compound, space group, measured, method, refractive index, birefringence
magnesium sulphide (MgS), P63mc, "MgS (Fm-3m): refractive index = 2.271 (at 589 nm, 298 K)", "r²SCAN, of the electrons alone, at long wavelengths", 1.939, 0.011
Ti2NbO2N3, C2/m, -, "r²SCAN, of the electrons alone, at long wavelengths", 3.006, 0.731
tetragonal scheelite bismuth orthovanadate, -, "BiVO4 (phase not stated): refractive index = 2.45 (at 670 nm, mean index)", "r²SCAN, of the electrons alone, at long wavelengths", 2.543, 0.202
Li2SrSnS4, I-42m, -, "r²SCAN, of the electrons alone, at long wavelengths", 2.158, 0.026
Ba3Lu2O5Te, P4/mmm, -, "r²SCAN, of the electrons alone, at long wavelengths", 2.160, 0.021
NaPdPS4, I4/mcm, -, "r²SCAN, of the electrons alone, at long wavelengths", 2.278, 0.842
YCuZnP2, P3m1, -, "r²SCAN, of the electrons alone, at long wavelengths", 3.951, 0.165
arsenopyrite-type RuSbTe, P21/c, -, "r²SCAN, of the electrons alone, at long wavelengths", 4.490, 0.219
boric oxide (B2O3), P32, "B2O3 (amorphous, glass): refractive index = 1.447 (at 589 nm); B2O3 (hexagonal, P3121): size of the birefringence = 0.033", "r²SCAN, of the electrons alone, at long wavelengths", 1.716, 0.007
Lu2ReO4F5, C2/c, -, "r²SCAN, of the electrons alone, at long wavelengths", 1.581, 0.062
barium tellurite (BaTeO3), R3m, -, "r²SCAN, of the electrons alone, at long wavelengths", 2.180, 0.148
TlPd2S3, R-3m, -, "r²SCAN, of the electrons alone, at long wavelengths", 3.550, 0.653
KSrSb, P4/nmm, -, "r²SCAN, of the electrons alone, at long wavelengths", 2.682, 0.144
Sr2HgMoO6, C2/m, -, "r²SCAN, of the electrons alone, at long wavelengths", 2.360, 0.080
AgScS2, C2, -, "r²SCAN, of the electrons alone, at long wavelengths", 2.840, 0.160
CsBiPtO3, C2/m, -, "r²SCAN, of the electrons alone, at long wavelengths", 2.022, 0.360
RuSeS, P213, -, "r²SCAN, of the electrons alone", 3.940, 0.000
Ra2PdZrO6, R3m, -, "r²SCAN, of the electrons alone, at long wavelengths", 2.256, 0.210
LiSbPoO6, P312, -, "r²SCAN, of the electrons alone", 1.991, 0.329
Ba2PdZrO6, Fm-3m, -, "r²SCAN, of the electrons alone, at long wavelengths", 2.536, 0.000
Ba2WO5, P4mm, -, "r²SCAN, of the electrons alone, at long wavelengths", 1.903, 0.091
rubidium dibromoiodate (RbIBr2), P21/m, -, "r²SCAN, of the electrons alone, at long wavelengths", 1.981, 0.821
Ca6Ti5GeO18, P21, -, "r²SCAN, of the electrons alone, at long wavelengths", 2.309, 0.016
Cu2BeHfTe4, P-42m, -, "r²SCAN, of the electrons alone", 2.779, 0.030